1. Sc₃RhGa₂ (P4/mmm): vdW-DF3-opt1 calculated band gap 0.00 eV
2. Sn₄S₅ (I4/m): revTPSS calculated band gap 0.00 eV
3. MgHg₂STe₂ (P1): HSE06 hybrid DFT calculated band gap 0.87 eV
4. TlCuHfS₃ (Cmcm): r2SCAN meta-GGA calculated band gap 1.06 eV
5. WIr3Co2, (110) film, about 8 Å thick (on the ordered crystal's own axes), with Ni for the outermost Co: r2SCAN meta-GGA calculated band gap 0.00 eV
6. bismuth orthophosphate (100) surface (Cmcm), 10.5 Å thick: HSEsol calculated band gap 4.61 eV [expt.: bulk BiPO4 (phase not stated): optical gap = 4.2 eV (Tauc-type extrapolation, hydrothermal powder, UV-Vis diffuse reflectance)]
7. Mg3Pt2PdGa3 (P-62m): HSEsol calculated band gap 0.00 eV
8. Cs2SnCl2I2 (I4/mmm): B1WC calculated band gap 2.30 eV [expt.: optical gap = 2.62 eV (powder, diffuse reflectance)]
9. Sr2Pd2In3 (C2/m), (001) surface, 13.9 Å film: rMS-RPBEl calculated band gap 0.00 eV
10. Au₃InSbBi (001) surface (P2₁/m), 8.8 Å thick: HSE06 hybrid DFT calculated band gap 0.00 eV
11. Pt₄SnGe₃Se₄ (P1): r2SCAN0 calculated band gap 1.68 eV
12. vanadium(IV) telluride (R3m), 2D form, 1L: HSE06+D3(BJ) calculated band gap 0.63 eV